Calculated properties

[r²SCAN+rVV10] Co(0001) on TaSi2(11−21) (C40 structure): metal–substrate distance = 1.83 Å